Task: estimate the DFT (LDA) result for rhombohedral ordered Cd0.2Zn0.8O [#160] ((0001)-plane biaxial strain: +2%).
Answer: calculated energy band gap 0.2 eV

Q: What does GLLB-SC give for hexagonal Ga2AlAs3 [#186]?
A: The calculated energy band gap is 1.4 eV.

Task: estimate the DFT-HSE06 result for tetragonal HfTiZnIn [#99].
Answer: calculated energy band gap 0.0 eV

Q: What does r2SCANh give for tetragonal InGa2PSb2 [#119]?
A: The calculated energy band gap is 0.7 eV.

Task: estimate the GAM result for orthorhombic BaPtInSn2 [#44].
Answer: calculated energy band gap 0.0 eV

Q: What does DFT-HSE06 give for L-Mg2NF?
A: The calculated energy band gap is 3.6 eV.

Q: What does DFT-HSE06 give for rhombohedral NaAlSe2 [#160]?
A: The calculated energy band gap is 2.4 eV.

In the lab, unstrained MnPd (P4/mmm) shows a band gap of 0 eV (metallic, no gap).
Task: estimate the DFT-HSE06 result for B2 MnPd [#221] ((001)-plane biaxial strain: +1.2%) (remark: not the ground state).
Answer: calculated energy band gap 0.0 eV

Task: estimate the B3PW91 result for monoclinic MgSnPAs [#9].
Answer: calculated energy band gap 1.9 eV

Task: estimate the DFT-HSE06 result for monoclinic Ge4S7O [#8].
Answer: calculated energy band gap 1.2 eV

Task: estimate the SG4 result for tetragonal Cu4In [#87].
Answer: calculated energy band gap 0.0 eV

Q: What does DFT-r2SCAN give for MgCaZn3Te5 [Imm2]?
A: The calculated energy band gap is 1.9 eV.